Simulation summary

Compound & Symmetry & System & Functional & Result \\
\hline
AuIn$_2$ & Pnma, No. 62 & -2% equibiaxial strain in (001) & OFR2 & density of states within about 0.4 eV of the Fermi level 0.378 states/eV per atom \\
In$_4$Al$_3$P$_4$As$_3$ & R3m, No. 160 & at 1 GPa & MACE-MPA-0 (machine-learned potential) & volume 24.7 Å³ per atom \\